DD-PBE0 on HSE06 geometries gives the complex formed by Mo replacing In and Mg replacing In (MoIn–MgIn) in c-indium(III) oxide (charge +1, spin 1/2, on the In site with 6 O at a mean 2.18 Å and the In site with 6 O at a mean 2.19 Å, about C1 symmetry, nucleus: In with 6 O at 2.10 to 2.39 Å, 3.39 Å from the atom with the most spin) (remark: rough, as it's sensitive to the k-mesh; the isotropic part lacks core polarization) a Fermi contact hyperfine parameter a of ¹¹⁵In of 58.4 MHz and an anisotropic ¹¹⁵In hyperfine interaction constant b (A∥ = a + 2b) of 0.89 MHz.
PBEsol on HSE06 geometries predicts that the complex formed by the P vacancy and S replacing P (VP–SP) in cubic indium phosphide (space group F-43m) (charge +1, spin 1/2, about C1 symmetry, nucleus: In with 2 P at 2.63 to 2.71 Å and 2 In at 3.22 to 3.23 Å, 3.22 Å from the atom with the most spin) (remark: this charge is never the stable one; the isotropic part lacks core polarization) has a Fermi contact hyperfine parameter a of ¹¹⁵In of -85.1 MHz and an anisotropic ¹¹⁵In hyperfine interaction constant b (A∥ = a + 2b) of 54.4 MHz.